| compound | symmetry | theory | V/N [Å³ per atom] |
|---|---|---|---|
| PtYGe | P6₃mc | BEEF-vdW | 20 |